Nb on Zr's site in amorphous Ru50Zr50, mean over sites by PBEsol on r2SCAN geometries (remark: not checked against measurements; a learned potential made the glass; only 1 site gave a value; sites were chosen for an easy hop of the host's atom) → energy gained on bringing a Zr vacancy from far away to a neighbouring site -0.11 eV, migration barrier into a neighboring Zr vacancy 0.51 eV
P at an Zr site in a-ZrB$_2$, mean of the per-site values by r²SCAN (remark: not checked against measurements; a learned potential made the glass; some hops differ from the host atom's; sites were chosen for an easy hop of the host's atom) → energy gained on bringing a Zr vacancy from far away to a neighbouring site 0.32 eV, relative activation energy for vacancy hopping vs Zr (barrier difference less binding) -1.06 eV